Simulation summary

Compound & Symmetry & System & Theory & Remark & E_f [eV atom⁻¹] \\
\hline
Mn₄Al₁₃P₄ & F4̄3m & - & DFT (PBE) & - & -0.24 \\
LaYGa₂O₆ & P3m1 & - & WC & doubtful: it includes the strain energy of another functional's geometry & -2.48 \\
Ti₄CoAl₇ & Imm2 & - & PBE+rVV10L & doubtful: it includes the strain energy of another functional's geometry & -0.41 \\
GeHfO₃ & Amm2 & - & DFT (PBEsol) & - & -2.41 \\
Li2PtPdZn4 & R-3m & - & DFT-LDA & - & -0.52 \\
KLuSn₂O₆ & P4/mmm & - & MACE-MPA-0 (machine-learned potential) & - & -2.13 \\
BaCuHfO₄ & I4mm & - & DFT (PBEsol) & - & -2.38 \\
In₂AlPSb₂ & Imm2 & - & MACE-MPA-0 (machine-learned potential) & - & -0.17 \\
NiCu2 & Fm-3m & - & DFT-LDA & - & 0.49 \\
GaAl₂N₂As & P2₁ & - & WC & doubtful: it includes the strain energy of another functional's geometry & -0.86 \\
AgPbAs & P42/mmc & - & r2SCAN meta-GGA & doubtful: it includes the strain energy of another functional's geometry & 0.14 \\
ordered ReS₀.₅Te₁.₅ & P3̄m1 & - & rev-vdW-DF2 & - & 0.10 \\
ZrCoP & F4̄3m & - & r2SCAN meta-GGA & - & -1.02 \\
RbCuO & I4/mmm & started as I4/m & revPBE+D3(BJ) & - & -0.87 \\
ordered MnSe₀.₅Te₀.₅ & C222 & - & DFT (PBEsol) & - & -0.10 \\
Cu₃Au₃Sn₂ & Amm2 & - & DFT (PBEsol) & - & -0.03 \\